scalar-relativistic LDA run on an isolated pair of neutral Cu and Sb atoms, lowest electronic state found, classical scattering by the repulsive part of the potential, by centre-of-mass energy (remark: not checked against measurements) finished: cross section for momentum transfer at an energy of 100 eV = 4.31 Å², cross section for momentum transfer at an energy of 300 eV = 2.80 Å², cross section for momentum transfer at an energy of 1000 eV = 1.53 Å², cross section for momentum transfer at an energy of 3000 eV = 0.815 Å²